Calculated properties

gaseous InMe3(thf), name: trimethyl(tetrahydrofuran)indium
functional: binary-encounter-Bethe (BEB) theory on Hartree-Fock orbitals with an ωB97M-V threshold
remark: not checked against measurements
electron-impact ionization rate coefficient (Maxwellian electrons, kT = 2 eV): 8e-16 m³/s
electron-impact ionization rate coefficient (Maxwellian electrons, kT = 3 eV): 5.4e-15 m³/s
electron-impact ionization rate coefficient (Maxwellian electrons, kT = 5 eV): 3.2e-14 m³/s
electron-impact ionization rate coefficient (Maxwellian electrons, kT = 10 eV): 1.7e-13 m³/s

low-density non-crystalline InGaZnO$_{4}$ (mass density 5.24 g/cm³), O atom (neighbours Zn at 1.98 Å (which has 4 O), Zn at 2.00 Å (5 O), In at 2.07 Å (5 O), In at 2.29 Å (4 O); 2.69 Å from the defect) at interstitial H (charge -1; as H on metal; nearest metals In at 1.8 Å, In at 2.9 Å, Zn at 3.3 Å, In at 3.4 Å and Zn at 3.5 Å)
functional: r2SCAN ΔSCF
remark: not checked against measurements; a learned potential made the glass; usually not the lowest form at this charge; without the cell's charged background, about 0.2 eV higher per unit of positive charge
core-level O 1s binding-energy shift (relative to its element's mean in the defect-free film): -0.49 eV

H-covered 4H-SiC(0001), neutral N atom on C's site, 0.98 nm² cell
functional: r2SCAN+rVV10
Bader charge of the N atom (in the second atomic layer): -2.40 e
Bader charge of the N atom (in the fourth atomic layer): -2.38 e
Bader charge of the N atom (in the sixth atomic layer): -2.38 e

nickel monosilicide (No. 62), MnP-type structure, axes b < a < c, in tension along [001], other stresses relaxed
functional: r²SCAN
distance between the Ni-Ni neighbours that the load stretches most (at 17.5% tensile strain): 3.630 Å

organosilica glass (SiCOH) with Si:CH3 = 3:2 (model composition Si$_{27}$C$_{18}$O$_{45}$H$_{54}$), reaction Si-O + HCl → Si-Cl + H-O of one molecule with one Si-O bond, mean over 3 typical bonds
functional: r2SCAN+rVV10
remark: this method missed its lab check on reaction energies; the glass is a bond-switching model
reaction energy (from the free gas and the empty glass, negative if favourable): 0.43 eV

the aqueous cleavage of the Si-N bond of Si(OH)3-NHBH2 (a cluster model of SiBN) by HF with H3O⁺, 3 further explicit waters, etchant at 1 mol/L, its parts already together, associative path
functional: LC-ωPBE-D3(BJ)/SMD//B3LYP-D4
remark: this method missed its lab check
Gibbs energy of the reactant complex relative to the separated reactants (25 °C): 28.5 kJ/mol
Gibbs energy of the first transition state relative to the separated reactants (Si-F forms and 3 H transfers, 25 °C): 66.5 kJ/mol
Gibbs energy of the first intermediate relative to the separated reactants (adduct, 25 °C): 22.7 kJ/mol
Gibbs energy of the second transition state relative to the separated reactants (2 H transfers, 25 °C): 61.5 kJ/mol
Gibbs energy of the second intermediate relative to the separated reactants (adduct, 25 °C): 54.8 kJ/mol
Gibbs energy of the third intermediate relative to the separated reactants (adduct, 25 °C): 20.1 kJ/mol

cleavage of oxygen from surface-bound CH$_{3}$CCHC(CH$_{2}$)O, with CH$_{3}$CCHCCH$_{2}$ and O both staying adsorbed, on NiSi$_{2}$(111) terminated by silicon
functional: harmonic transition-state theory on RPBE//rev-vdW-DF2
remark: the barrier may be too low, as DFT didn't follow the whole path
log10 of the forward rate constant in s⁻¹ (200 °C): 4.8
log10 of the forward rate constant in s⁻¹ (300 °C): 6.3
log10 of the forward rate constant in s⁻¹ (400 °C): 7.4
log10 of the backward rate constant in s⁻¹ (300 °C, per site at unit coverages): 5.4

single Ga impurity atom in a bond-switched amorphous SiO$_{2}$ network at ordinary density, charge +2, mean over cells' lowest sites
functional: r²SCAN
remark: the glass is a bond-switching model
Bader charge of Ga: 1.44 e
net spin moment: 1 μB

wurtzite AlN with Ca on 16.7% of the cation sites and Hf on 16.7% of the cation sites, (0001) film at -3% biaxial strain, one quasi-random Al32Ca8Hf8N48 cell, single domain
functional: r2SCAN+rVV10
remark: not checked against measurements
piezoelectric constant e33: 1.05 C/m²
piezoelectric constant e31: -0.86 C/m²
piezoelectric constant e15: -0.58 C/m²
piezoelectric constant e31,f of a clamped film: -1.32 C/m²

amorphous SiO$_{2}$ structure of typical density obtained via bond-switching moves, reaction Si-O + NH3 → Si-NH2 + H-O of one molecule with one Si-O bond, mean over 3 typical bonds
functional: r2SCAN+rVV10
remark: this method missed its lab check on reaction energies; the glass is a bond-switching model; at some sites the attacked bond doesn't fully break
reaction energy (from the free gas and the empty glass, negative if favourable): 1.18 eV

reaction CO2* → CO* + O* on Si-terminated CoSi2(111) precovered with 3.6 CO per nm², 1.12 nm² cell
functional: harmonic transition-state theory on optB88-vdW//rev-vdW-DF2
remark: the same calculation in rev-vdW-DF2 missed its lab check on clean surfaces' barriers
log10 of the forward rate constant in s⁻¹ (200 °C): 6.8
log10 of the forward rate constant in s⁻¹ (300 °C): 8.1
log10 of the forward rate constant in s⁻¹ (400 °C): 9.0
log10 of the backward rate constant in s⁻¹ (300 °C, per site at unit coverages): 10.9

wurtzite GaN (P63mc), Ca on Ga's site, charge -1
functional: r²SCAN
Bader charge of N (mean over 4 atoms 2.2 Å from the defect's centre): -1.67 e
Bader charge of N (one atom 3.1 Å from the defect's centre): -1.62 e
Bader charge of Ga (mean over 9 atoms 3.2 Å from the defect's centre): 1.61 e
Bader charge of Ga (one atom 3.3 Å from the defect's centre): 1.61 e

(Be, Ti)-codoped w-AlN with Be on 12.5% and Ti on 12.5% of cation sites, stress-free, one quasi-random Al36Be6Ti6N48 cell
functional: r²SCAN
static permittivity perpendicular to c (at fixed strain): 9.56
static permittivity along c (at fixed strain): 12.92

osmium (No. 194), glide on (0001) with slip vector 1/3[1$\bar{1}$00]
functional: LDA on r2SCAN geometries
remark: not checked against measurements
unstable stacking fault energy (relaxed only along the normal): 1381 mJ/m²
fault energy after the whole slip (relaxed only along the normal): 806 mJ/m²

4H-SiC (P63mc), Ir on Si's site, 4H polytype, hexagonal (h) Si site, charge +1
functional: HSE06
remark: from a small supercell, whose images affect the defect strongly
on-site force constant of Ir (softest direction): 24.2 eV/Å²
on-site force constant of Ir (intermediate direction): 24.2 eV/Å²
on-site force constant of Ir (stiffest direction): 24.8 eV/Å²

a-In-Zn-O (cation ratio In:Zn = 2:1), O atom (neighbours Zn at 1.96 Å (which has 4 O), In at 2.08 Å (5 O), In at 2.11 Å (5 O); 2.92 Å from the defect) at an O vacancy (charge +1; the missing O was bonded to 3 In; nearest metals In at 1.5 Å, In at 1.9 Å, In at 3.4 Å, Zn at 3.5 Å and In at 3.5 Å)
functional: r²SCAN
remark: not checked against measurements; a learned potential made the glass; it may ionize in a larger cell; this form is never the stable one in HSE06
isotropic ¹⁷O hyperfine coupling: -21.4 MHz
principal ¹⁷O hyperfine value (smallest in size): -14.9 MHz
principal ¹⁷O hyperfine value (middle in size): -15.2 MHz
principal ¹⁷O hyperfine value (largest in size): -34.0 MHz

wurtzite AlN with substitutional Si (8.33% of cations) and substitutional C (8.33% of anions), stress-free, one quasi-random Al44Si4C4N44 cell, single domain
functional: r²SCAN
remark: not checked against measurements
elastic constant C11: 410 GPa
elastic constant C12: 136 GPa
elastic constant C13: 103 GPa
elastic constant C33: 382 GPa
elastic constant C44: 124 GPa

baddeleyite (zirconium oxide), O self-interstitial, in its lowest form at each charge
functional: r²SCAN
remark: not checked against measurements
relaxation volume (charge 0): 3.7 Å³
slope of the formation energy with tensile biaxial strain in the (001) plane (charge 0): -33 meV/%
slope of the formation energy with tensile strain under uniaxial stress along [100] (charge 0): -8 meV/%

interstitial H at the coincidence interface of Al-terminated θ-CuAl2(001) with two sheets of graphene, one solute atom per 1.08 nm², matched at 3:20 surface cells, rotated by 15°, graphene strained by 3.5% and -0.4%
functional: RPBE+D4
remark: the same calculation in r2SCAN missed its lab check; an idealized interface, with no sites tried inside the graphene
Rice-Wang change in the work of separation per solute atom (negative if embrittling) (solute on the CuAl2 fracture surface): 0.02 eV

amorphous-SiO$_{2}$/β-Ga$_{2}$O$_{3}$(010) stack, mean line of the regular O atoms inside the amorphous SiO2 in a stack
functional: PBEsol ΔSCF on HSE06 geometries
remark: one small model of the interface; includes this model's interface dipole
core-level O 1s binding-energy shift (relative to the mean line inside the β-Ga2O3): 1.00 eV

short-circuited metal-ferroelectric-metal stack of orthorhombic Pca2_1 Hf$_{0.5}$Zr$_{0.5}$O$_{2}$(001) with VO$_{2}$-terminated SrVO$_{3}$(001) on both sides, 8 cation planes thick, ordered alloy, cubic perovskite SrVO3 strained to fit the film, abrupt single-domain model, polarization counted from cubic fluorite, at the interface that the polarization points toward
functional: r2SCAN+rVV10
remark: not checked against measurements; the electrode is strained by up to 6.8%; an electrode reconstructed
areal density of contacts from the film's O to the electrode's V: 7.6 per nm²
shortest length of contacts from the film's O to the electrode's V: 1.99 Å
mean length of contacts from the film's O to the electrode's V: 1.99 Å
areal density of contacts from the film's Hf to the electrode's O: 11.4 per nm²
shortest length of contacts from the film's Hf to the electrode's O: 2.27 Å
mean length of contacts from the film's Hf to the electrode's O: 2.40 Å

CH$_{4}$ on a clean silicon (100) surface, p(2×2) reconstruction with asymmetric (buckled) dimers, coverage 0.85 per nm², intact
functional: ωB97M-V//r2SCAN+rVV10
remark: the same calculation in r2SCAN+rVV10 missed its lab check
adsorption energy (negative if bound): -0.24 eV

D022 HfGa3 (I4/mmm)
functional: r²SCAN
remark: not checked against measurements
share of the Fermi surface area (open sheets): 72 %
share of the Fermi surface area (closed hole pockets): 28 %

dissociation step *CCHCH$_{2}$CCCHC → *CHCCCH$_{2}$CHC + *C on the (111) facet of Ir
functional: r2SCAN+rVV10//rev-vdW-DF2
remark: not checked against measurements
reaction energy (each species adsorbed separately): 0.02 eV

atomic Br adsorbed on bare cubic TaN(100), distorted, coverage 0.65 per nm²
functional: rev-vdW-DF2
remark: the thin slab distorts; the surface is metastable, as it has a lower form
shortest bond from adsorbate Br to surface Ta: 2.57 Å

freestanding HfO$_{2}$ membrane with (110) faces and 4 cation layers, derived from the tetragonal P42/nmc polymorph, indexed on a 3.6 × 3.6 × 5.2 Å cell, with 2 H2O taken up on each face per 26 Å² cell
functional: r2SCAN+rVV10
remark: not checked against measurements
energy relative to the bulk monoclinic (P21/c) phase and free H2O at 0 K: 26.9 meV per cation
energy of the crystal that it was cut from relative to the bulk monoclinic (P21/c) phase: 127.8 meV per cation

CH$_{2}$C* → CH$_{2}$* + C* on the Ni-terminated δ-Ni$_{2}$Si(100) surface (b < a < c)
functional: harmonic transition-state theory on RPBE//rev-vdW-DF2
log10 of the forward rate constant in s⁻¹ (200 °C): -4.8
log10 of the forward rate constant in s⁻¹ (300 °C): -1.7
log10 of the forward rate constant in s⁻¹ (400 °C): 0.4
log10 of the backward rate constant in s⁻¹ (300 °C, per site at unit coverages): 8.1

gas-phase dissociative ionization e⁻ + SnCl2(NMe2)2 → SnCl2(NMe2) + NMe2⁺ + 2 e⁻
functional: PBE0-D3(BJ)//ωB97X-D3(BJ)
remark: not checked against measurements; a ground state's spin is unsure; the ion is taken intact, though it has a lower isomer
thermochemical threshold energy at 0 K: 10.64 eV

Sn substituting for Ga together with added F near the amorphous SiO$_{2}$/amorphous InGaZnO$_{4}$ interface (structural model 2), 3.9 Å into the amorphous InGaZnO4 from interface 1
functional: r²SCAN
remark: one site in one model; not checked against measurements
binding energy (positive if bound) relative to a free F atom (Fermi level at the VBM of amorphous InGaZnO4): 1.94 eV
binding energy (positive if bound) relative to a free F atom (Fermi level at mid-gap of amorphous InGaZnO4): 2.70 eV
binding energy (positive if bound) relative to a free F atom (Fermi level at the CBM of amorphous InGaZnO4): 3.45 eV

bare W(110), ordered monolayer of the thiol C2H6S (R-SH → RS* + ½ H2, R = ethyl), 4.72 molecules per nm², 1 per cell
functional: optB88-vdW on rev-vdW-DF2 geometries
remark: not checked against measurements; noisy by about 0.05 eV
work function of the uncoated surface: 5.07 eV

bcc Mo(110) metal-to-metal contact with an interfacial layer of melt-quenched TiN, ca. 15 Å thick, mean of 3 small samples, listed from the bottom up, close-packed rows parallel
functional: r2SCAN + Landauer transport
remark: this method missed its lab check on sharp joins of pure metals; a learned potential made the glass
specific resistance: 5.45 fΩ m²

F-terminated amorphous Al$_{2}$O$_{3}$ (7.2 F nm⁻²), surface O atom (bonded to H and 2 Al; donating an H bond to F; 2.0 Å below the adsorbate-free surface's top heavy atom) beside reacted HF (split into F (on Al) and H (on O)), coverage 0.90 per nm²
functional: PBEsol ΔSCF on r2SCAN+rVV10 geometries
remark: its lab check passed, but had no case like this; one small patch, and a learned potential made the glass; the surface is metastable, as it has a lower form; other products may be lower
core-level O 1s binding energy (from the vacuum level of the adsorbate-free surface, calibrated to one measured line): 539.55 eV
core-level O 1s binding-energy shift (relative to the substrate's own line): 1.81 eV